Calculated properties

tetragonal LiMg2CoH4 (space group I-42m, #121) was studied in PBE, where its net magnetic moment equals 0.00 μB/atom.

orthorhombic YIr2B2 (space group Fddd, #70) was studied in PBE, where its net magnetic moment equals 0.00 μB/atom.